compound	space group	functional	average volume per atom [Å³ per atom]
orthorhombic Hf₂N₂O	Cmc2₁, no. 36	SevenNet-0 (machine-learned potential)	20.3